Computed values

DFT (r2SCAN) predicts that a (11$\bar{2}$0) slab of Sn$_{2}$GeSi [P3m1] (H-terminated 8.4 Å slab) has an electron affinity of 3.5 eV.
r2SCAN+D3(BJ) gives an atomically thin sheet of ScCl$_{3}$ (scandium chloride) [R$\bar{3}$] (layer count 1) an electron band mass of 2.25 m_e.